Relaxed structures from a DFT study of the gas-phase protolysis Ir(acac)(CO)2 + HBr → IrBr(CO)2 + Hacac; Hacac: acetylacetone (enol), acac: acetylacetonate

They can include metastable forms and fragments. Learned potentials proposed many of the starting structures.

A free molecule (1 Br, 2 C, 1 Ir and 2 O atoms, singlet), relaxed in ωB97X-D3(BJ):
6
pbc="F F F"
Ir -0.074 0.766 0.042
Br -0.253 3.115 0.141
C -1.03 -0.704 0.562
O -1.68 -1.577 0.914
C 1.123 -0.448 -0.613
O 1.914 -1.152 -1.046

The products' complex (1 Br, 7 C, 8 H, 1 Ir and 4 O atoms, singlet), relaxed in ωB97X-D3(BJ):
21
pbc="F F F"
Ir -0.102 -0.675 2.626
C 1.818 -1.029 -0.072
H 2.334 -0.658 0.826
H 2.492 -1.032 -0.937
H 1.489 -2.058 0.151
C 0.591 -0.211 -0.319
O -0.166 0.098 0.654
C 0.247 0.212 -1.635
H 0.914 -0.034 -2.461
C -0.925 0.891 -1.904
C -1.331 1.316 -3.278
H -2.294 0.846 -3.53
H -0.578 1.039 -4.026
H -1.483 2.406 -3.29
O -1.795 1.219 -0.971
C -0.133 -1.417 4.304
O -0.152 -1.899 5.341
C 0.533 0.937 3.29
O 0.927 1.936 3.693
Br -0.939 -2.769 1.645
H -1.449 0.881 -0.105
